- HfO₂ with an interfacial layer of SiO₂ on Si₀.₇₅Ge₀.₂₅(001) strained to match silicon, Ge atom (bonded to 4 Si at 2.38 to 2.39 Å; 7.3 Å into the Si0.75Ge0.25 from the Si0.75Ge0.25/SiO2 interface at the channel's lower face) in a stack: r2SCAN ΔSCF on HSE06 geometries (remark: atoms' shifts narrowly missed their lab check; one small model of the interface; the alloy is an ordered stand-in) Ge 2p core-level shift with respect to the mean binding energy in the Si₀.₇₅Ge₀.₂₅ interior -0.01 eV
- low-density non-crystalline InGaZnO₄ (mass density 4.75 g/cm³), O atom (bonded to 1 In and 2 Ga; 2.98 Å from the defect) at an O vacancy holding two H (charge 0; as two H on metals; the missing O was bonded to 1 In, 1 Ga and 1 Zn; nearest metals Ga at 2.0 Å, Zn at 2.2 Å, In at 2.2 Å, Ga at 3.0 Å and Zn at 3.7 Å): r²SCAN (remark: such values missed their lab check; a learned potential made the glass) ¹⁷O quadrupolar coupling constant C_Q 5.03 MHz, electric field gradient asymmetry parameter 0.75
- gaseous GeEt3: ωB97M-V//PBE0-D3(BJ) spin multiplicity of the lowest-energy spin state 2
- gas-phase reaction ScBr3 → ScBr2 + Br: a collision-limit estimate on PBE0-D3(BJ) (remark: not checked against measurements) upper limit of log10 k∞ (k∞ in s⁻¹) at 200 °C -29.6, upper limit of log10 k∞ (k∞ in s⁻¹) at 300 °C -21.4, upper limit of log10 k∞ (k∞ in s⁻¹) at 400 °C -15.7